DFT results

## LiCN (space group Pnma, No. 62)
LDA results
CBM effective mass: 1.28 m0

## Ag3VS3Se (space group R3m, No. 160)
HSE06 results
remark: doubtful
CBM effective mass: 4.90 m0